DFT results

[DFT-PBEsol] Zn2Cd4SeTe5 in P3m1: lowest optical phonon at the zone centre (negative if imaginary) = 20.23 cm⁻¹
[PBEsol0] KIrSe2 in P-3m1: lowest optical phonon at the zone centre (negative if imaginary) = 100.0 cm⁻¹
[DFT-PBEsol] CsHF in C2/m, +1.5% uniaxial strain along [100], other dimensions held: lowest optical phonon at the zone centre (negative if imaginary) = 35.47 cm⁻¹, mean electronic relative permittivity = 2.175, long-wavelength refractive index (mean over directions) = 1.475
[PET-OMat-S (machine-learned potential)] Cu2HgSiSTe2Se in Cm: lowest optical phonon at the zone centre (negative if imaginary) = 22.93 cm⁻¹
[DFT-PBEsol] Cd4ZnS4Te in I-4m2: lowest optical phonon at the zone centre (negative if imaginary) = 28.27 cm⁻¹, mean lattice thermal conductivity at 300 K = 3.522 W/(m K), lattice thermal conductivity across the c axis at 300 K = 4.269 W/(m K), mean lattice thermal conductivity at 300 K with a single isotope of each element = 3.604 W/(m K)
[DFT-PBEsol] CaRhAl in P-62m: lowest optical phonon at the zone centre (negative if imaginary) = 104.2 cm⁻¹, resistivity from phonons at 300 K (in the basal plane) = 24.19 μΩ cm, resistivity from phonons at 300 K (along c) = 28.03 μΩ cm, electron-phonon coupling constant λ = 0.307, electrons' mean free path at 300 K = 8.099 nm
[PET-MAD-S 1.6 (machine-learned potential)] KSnH in P2_1/m: lowest optical phonon at the zone centre (negative if imaginary) = 73.59 cm⁻¹
[rVV10] TlClBr2 in P1: lowest optical phonon at the zone centre (negative if imaginary) = 31.99 cm⁻¹